Computed values

SiOCH, modeled as methylated amorphous SiO<sub>2</sub> with 2.8 Si-CH<sub>3</sub> and 1.4 OH per nm², reaction O-H* + Ru(PhEt)(Et-chd) → O-Ru(PhEt)(Et-chd·H)* (Ru(PhEt)(Et-chd) = (1-ethyl-1,4-cyclohexadiene)(ethylbenzene)ruthenium) at a full inhibitor layer of acetic acid (bound by AcOH + OH* → C2H3O2* + H2O; 0.7 per nm²), 1.45 nm² periodic slab model / r²SCAN+rVV10 (remark: not checked against measurements; crowded by its periodic images; one patch of a glass that a learned potential made; the slab may have a lower form) / activation barrier (from the adsorbed state): 1.89 eV
Si(100)-(2×1), with one H on each dimer atom, etch step (*Si)2(*SiH)Si(OH) + HF(g) → (*Si)2SiF(OH) + *SiH2 (HF breaking the Si-Si dimer bond), 1.18 nm² cell / r²SCAN+rVV10 (remark: this method missed its lab check on barriers) / activation barrier (from the adsorbed state): 1.59 eV / transition-state energy (relative to the separated reactants): 1.05 eV / reverse barrier: 2.64 eV